First-principles data

Formula, Space group, measured, Functional, Result
A15 Nb3Ir, -, density = 11.52 g/cm³, r2SCAN, density ρ 11.46 g/cm^3; energy relative to the most stable decomposition products -115 meV per atom; cohesive energy of the solid 7.09 eV atom⁻¹; total DOS at the Fermi energy 0.54 per eV per atom
antifluorite Li2S, #225, "density = 1.66 g/cm³, cohesive energy = 3.59 eV per atom (heats of formation)", r2SCAN, density ρ 1.66 g/cm^3; energy relative to the most stable decomposition products -789 meV per atom; cohesive energy of the solid 3.55 eV atom⁻¹
Cu2ZnSiTeS3, P1, -, r2SCAN+rVV10, density ρ 4.70 g/cm^3; energy relative to the most stable decomposition products 46 meV per atom; cohesive energy of the solid 3.82 eV atom⁻¹
palmierite-type Ba3Nb2O8, -, -, r2SCAN, density ρ 5.32 g/cm^3; energy relative to the most stable decomposition products 24 meV per atom; cohesive energy of the solid 6.37 eV atom⁻¹
BaSiTeO6, P312, -, r2SCAN, density ρ 5.14 g/cm^3; energy relative to the most stable decomposition products 18 meV per atom; cohesive energy of the solid 5.18 eV atom⁻¹
Li4Fe3GaO8, #166, -, r2SCANh, density ρ 4.56 g/cm^3; energy relative to the most stable decomposition products 38 meV per atom
Ti2CrPd, #123, -, r2SCAN, density ρ 7.18 g/cm^3; energy relative to the most stable decomposition products 31 meV per atom; cohesive energy of the solid 4.55 eV atom⁻¹; total DOS at the Fermi energy 0.63 per eV per atom
Ta2Ni2Be15, #166, -, r2SCAN, density ρ 5.96 g/cm^3; energy relative to the most stable decomposition products 18 meV per atom; cohesive energy of the solid 4.59 eV atom⁻¹; total DOS at the Fermi energy 0.27 per eV per atom